Calculated properties

1. P63mc AlN (10-10)/P2/c ZnWO4 (010) stack: r²SCAN+rVV10 work of separation W_sep 2.12 J m⁻², smallest cross-interface atomic separation 1.83 angstrom, dipole-induced potential shift at the interface 0.47 eV
2. NiAl (110)/W2B (101) interface: r²SCAN+rVV10 work of separation W_sep 3.72 J m⁻², work of adhesion (capped at twice the metal surface energy) 3.72 J m⁻², equilibrium contact angle 30 deg, metal–substrate distance 2.03 angstrom